Computed values

Sc₄TiCd₅ [P4/mmm] (-0.5% biaxial strain in the (110) plane) was studied in DFT-PBEsol, where its density of states N(E) averaged over approximately E_F ± 0.2 eV equals 1.098 states/eV per atom, its spin polarisation in the vicinity of the Fermi level equals -2.71 %, its largest atomic spin magnetic moment equals 0.387 Bohr magnetons, its energy difference ΔE with respect to the unstrained lattice equals 0.560 meV/atom and its average of the two in-plane principal stresses (tension taken as positive) equals -0.866 GPa.